DFT results

[r²SCAN+rVV10] Pca2_1 Hf0.5Zr0.5O2 (011) slab in vacuum (8 cation layers), polar axis c, Hf and Zr in alternate planes, at +1.5% biaxial strain, with 1 × (OH⁻ added on the positive face and H⁺ added on the negative face) per 39 Å² cell (remark: not checked against measurements): effective coordination number in cation layer 1 (counted from the polarization's positive face) = 5.5, effective coordination number in cation layer 2 (counted from the polarization's positive face) = 6.5, effective coordination number in cation layer 3 (counted from the polarization's positive face) = 6.7, effective coordination number in cation layer 4 (counted from the polarization's positive face) = 6.7, effective coordination number in cation layer 5 (counted from the polarization's positive face) = 6.6, effective coordination number in cation layer 6 (counted from the polarization's positive face) = 6.6
[r²SCAN+rVV10] Pca2_1 HfO2 (100) slab in vacuum (6 cation layers), pristine surfaces, 2×1 in-plane supercell, bulk polarization along c (remark: not checked against measurements): effective coordination number in cation layer 1 (counted from the surface, mean of both faces) = 4.9, effective coordination number in cation layer 2 (counted from the surface, mean of both faces) = 6.2, effective coordination number in cation layer 3 (counted from the surface, mean of both faces) = 6.5